First-principles data

Calculations on Ti substituting for V in VS [P-6m2] (1 in 18) with r2SCAN+D3(BJ)-ATM+SOC yield a substitution energy E_sub of -1.13 eV.
Calculations on Bi_Pd in B1 Pd2 [Pnnm] (1 in 16) with AM05 (remark: doubtful: it includes the strain energy of another functional's geometry) yield a substitution energy E_sub of 2.74 eV.
Calculations on the (10-11) surface of Ni2CuAl4 [R-3m] (10.4 Å film) with r²SCAN yield an electronic DOS in a window of about ±0.2 eV centered on the Fermi energy of 0.447 states/eV per atom.
Calculations on Mo5 S6 Se4 [Cm] with HISS (remark: doubtful) yield an electron effective mass m* of 0.59 m_0.